Formula, Space group, System, Functional, Remark, Result
trigonal Zr3C2N, "P-3m1, trigonal", -, optB86b-vdW, -, ΔHf -1.37 eV atom⁻¹
L10 PtV, -, uniaxially strained by -2% along [001], MEAM (force field), without LO-TO splitting, highest optical phonon frequency at Γ 548 1/cm
monoclinic MoP2 (molybdenum diphosphide), "C2/m, monoclinic", -, SG4, -, ΔHf -0.65 eV atom⁻¹
tetragonal SnHf2Mg, "P4/mmm, tetragonal", -, SCAN, -, DOS within ~0.2 eV of EF 0.734 states/eV per atom; mean carrier speed at the Fermi energy 4.576 10⁵ m/s
hexagonal VSe (vanadium(II) selenide), "P63/mmc, hexagonal", uniaxially strained by +1% along [0001], PBEsol, not the ground state, DOS within ~0.2 eV of EF 1.010 states/eV per atom; mean carrier speed at the Fermi energy 2.252 10⁵ m/s; degree of spin polarisation around EF 44.94 %; maximum local spin moment 1.816 Bohr magnetons; ΔE vs. the undeformed cell 0.461 meV per atom; uniaxial stress (tension positive) 0.676 GPa
tetragonal ZnScMg2, "P4mm, tetragonal", -, SCAN+rVV10, -, calculated band-gap energy 0.00 eV
orthorhombic ordered Zr0.5Ti2.5O, "Imm2, orthorhombic", -, HSE06, "doubtful: the cells may differ in a second way, such as a distortion that only some of them made, so their differences needn't come from the stated change", ΔHf -1.47 eV atom⁻¹
orthorhombic Cu5Ta, "Cmmm, orthorhombic", -, PBEsol, -, softest optical mode frequency at q = 0 (negative if unstable) 102.7 1/cm
ZnTe, F-43m, +1.5% biaxial strain in the (111) plane, MS2, -, ΔE vs. the undeformed cell 3.854 meV per atom; mean in-plane stress (negative in compression) 1.521 GPa
monoclinic Ta4CN3, "Pm, monoclinic", -, r2SCAN, -, resistivity ρ at 300 K 125.9 uOhm cm
trigonal Zn7HgS6Te2, "P3m1, trigonal", +3% biaxial strain parallel to (0001), PBEsol, doubtful, lattice contribution to the c-axis thermal conductivity at 300 K 1.990 W/m-K
Na2HfO3, C2/c, -, PBEsol, -, G_VRH 29.89 GPa; modulus of elasticity (Hill average) 77.67 GPa; ν_VRH 0.299; longitudinal sound velocity vl (polycrystalline) 4.518 km/s; transverse elastic wave velocity in the polycrystal 2.418 km/s